orthorhombic AuLa$_{3}$Zn (space group Cmcm); DFT (r2SCAN); electrons per atom (filled shells, Zn 3d): 9.9; band centre from the Fermi level (filled shells, Zn 3d): -7.30 eV
monoclinic C$_{4}$H$_{14}$N$_{2}$O$_{6}$P$_{2}$Zn$_{2}$ (space group P2$_{1}$/c); r2SCAN+rVV10; hole mass (along c): 5.0 m_e; hole mass (along b): 8.9 m_e
tetragonal AuGaLa$_{2}$ (space group P4/mmm); DFT (r2SCAN); interband ε2 (3 eV): 8.0; interband ε2 (5 eV): 8.2
rhombohedral C$_{4}$NSc$_{8}$ (space group R$\bar{3}$m); DFT (r2SCAN); absorption of a small sphere in water (400 to 700 nm): 16 μm²/μm³; absorption of a small sphere in water (700 to 1350 nm): 5.5 μm²/μm³
monoclinic PdTe$_{3}$Zr (space group P2$_{1}$/m); r2SCAN+rVV10; interband ε2 (0.5 eV): 41; interband ε2 (0.75 eV): 26; interband ε2 (1 eV): 24; interband ε2 (1.25 eV): 14; interband ε2 (1.5 eV): 9.8; interband ε2 (2 eV): 12
monoclinic CrF$_{6}$GeMn (space group Cc); r2SCAN+U; bulk modulus: 15 GPa
tetragonal Au$_{7}$Sn$_{9}$Sr$_{4}$ (space group P$\bar{4}$m2), 119Sn Mössbauer spectroscopy; DFT (r2SCAN); mean isomer shift against CaSnO3 or SnO2: 2.11 mm/s
monoclinic Ba$_{2}$S$_{9}$U$_{3}$ (space group C2/c); r2SCAN+rVV10; mean Bader charge (Ba): 1.52 e; mean Bader charge (U): 2.16 e; mean Bader charge (S): -1.06 e